First-principles data

BaCo2Sb2 (#139) / TM / heat of formation: -0.40 eV per atom